Computed values

Formula  Symmetry  Functional  Result
triclinic Na2Te4O9  No. 2  DFT (r2SCAN)  dNN(Te–O) 1.82 angstrom; dNN(Na–O) 2.31 angstrom
monoclinic Ba6AsPo2I3  No. 12  r2SCAN+rVV10  dNN(Ba–As) 3.24 angstrom; dNN(Ba–Po) 3.48 angstrom; dNN(Ba–I) 3.54 angstrom
monoclinic Ta10W  No. 12  DFT (r2SCAN)  nearest-neighbour Ta–Ta distance 2.80 angstrom; dNN(Ta–W) 2.80 angstrom
triclinic FeTc2F8  No. 2  r2SCAN+U  dNN(Tc–F) 1.94 angstrom; dNN(Fe–F) 2.02 angstrom
orthorhombic CsYMnTe3  No. 63  r2SCAN+rVV10  dNN(Mn–Te) 2.69 angstrom; dNN(Y–Te) 3.09 angstrom; dNN(Cs–Te) 3.81 angstrom
CsRb2TcBr8  P2/m  r2SCAN+rVV10  dNN(Tc–Br) 2.52 angstrom; nearest-neighbour Br–Br distance 2.95 angstrom; dNN(Rb–Br) 3.31 angstrom; dNN(Cs–Br) 3.85 angstrom
monoclinic ZnMo6Te6  No. 5  r2SCAN+rVV10  nearest-neighbour Mo–Mo distance 2.62 angstrom; dNN(Zn–Te) 2.66 angstrom; dNN(Mo–Te) 2.80 angstrom
tetragonal MnRhPtGa  No. 119  DFT (r2SCAN)  dNN(Mn–Pt) 2.66 angstrom; dNN(Mn–Rh) 2.66 angstrom; dNN(Rh–Ga) 2.66 angstrom
orthorhombic Ag4ZnGa2  No. 71  DFT (r2SCAN)  dNN(Ag–Zn) 2.74 angstrom; dNN(Ag–Ga) 2.83 angstrom
PdF2-type NiF2  -  r2SCAN+U  dNN(Ni–F) 2.03 angstrom
orthorhombic Zr5Ru6Al  No. 71  DFT (r2SCAN)  dNN(Zr–Ru) 2.70 angstrom; dNN(Ru–Al) 2.78 angstrom
tetragonal SrMg2Hf2O7  No. 139  DFT (r2SCAN)  dNN(Hf–O) 2.03 angstrom; dNN(Mg–O) 2.08 angstrom; dNN(Sr–O) 2.92 angstrom
orthorhombic V3Mn4Ge  No. 47  DFT (r2SCAN)  dNN(V–Mn) 2.57 angstrom; dNN(Mn–Ge) 2.61 angstrom
cubic TiRuRhZn  No. 216  DFT (r2SCAN)  dNN(Rh–Zn) 2.62 angstrom; dNN(Ru–Zn) 2.62 angstrom; dNN(Ti–Ru) 2.62 angstrom
Mn2NiPd6  Fmmm  DFT (r2SCAN)  dNN(Mn–Pd) 2.62 angstrom; dNN(Ni–Pd) 2.66 angstrom
Mn6Ge2P  P-62m  DFT (r2SCAN)  dNN(Mn–P) 2.31 angstrom; dNN(Mn–Ge) 2.46 angstrom
Rb2TaBr4F2  C2/m  r2SCAN+rVV10  dNN(Ta–F) 1.91 angstrom; dNN(Ta–Br) 2.60 angstrom; dNN(Rb–F) 3.13 angstrom
Y3PdPt2  Cmmm  DFT (r2SCAN)  dNN(Y–Pt) 2.99 angstrom; dNN(Y–Pd) 3.02 angstrom
trigonal Y2CClF  No. 156  r2SCAN+rVV10  dNN(Y–F) 2.30 angstrom; dNN(Y–C) 2.46 angstrom; dNN(Y–Cl) 2.81 angstrom
tetragonal Na2CaF4  No. 141  DFT (r2SCAN)  dNN(Ca–F) 2.26 angstrom; dNN(Na–F) 2.26 angstrom
orthorhombic Ba3AsN  No. 62  r2SCAN+rVV10  dNN(Ba–N) 2.75 angstrom; dNN(Ba–As) 3.30 angstrom
monoclinic TlZnAsSe3  No. 11  r2SCAN+rVV10  dNN(As–Se) 2.43 angstrom; dNN(Zn–Se) 2.46 angstrom; dNN(Tl–Se) 3.22 angstrom
orthorhombic BaNiAl4  No. 63  DFT (r2SCAN)  dNN(Ni–Al) 2.34 angstrom; nearest-neighbour Al–Al distance 2.61 angstrom; dNN(Ba–Al) 3.30 angstrom
orthorhombic Pm3FeO6  No. 36  r2SCAN+U  dNN(Fe–O) 1.89 angstrom; dNN(Pm–O) 2.29 angstrom
tetragonal ScMg4Pd5  No. 123  DFT (r2SCAN)  dNN(Mg–Pd) 2.73 angstrom; dNN(Sc–Pd) 2.79 angstrom
monoclinic Na3PaV2Te6  No. 12  r2SCAN+rVV10  dNN(V–Te) 2.86 angstrom; dNN(Pa–Te) 3.01 angstrom; dNN(Na–Te) 3.10 angstrom
rhombohedral CaAcBiTe  No. 160  r2SCAN+rVV10  dNN(Ca–Bi) 3.24 angstrom; dNN(Ca–Te) 3.30 angstrom; dNN(Ac–Bi) 3.33 angstrom
trigonal ZrNb3Sn2C2  No. 156  DFT (r2SCAN)  dNN(Nb–C) 2.21 angstrom; dNN(Zr–C) 2.29 angstrom; dNN(Nb–Sn) 2.98 angstrom
K3MoCl6  P21/c  r2SCAN+U+rVV10  dNN(Mo–Cl) 2.45 angstrom; dNN(K–Cl) 2.97 angstrom
monoclinic Cs3U2Ge2O11  No. 14  r2SCAN+U  dNN(Ge–O) 1.74 angstrom; dNN(U–O) 1.84 angstrom; dNN(Cs–O) 2.91 angstrom
monoclinic LiBa4Mo2N7  No. 13  DFT (r2SCAN)  dNN(Mo–N) 1.82 angstrom; dNN(Li–N) 1.96 angstrom; dNN(Ba–N) 2.70 angstrom
La4InTe2Se  P2/m  r2SCAN+rVV10  dNN(La–Se) 3.12 angstrom; dNN(La–In) 3.16 angstrom; dNN(La–Te) 3.23 angstrom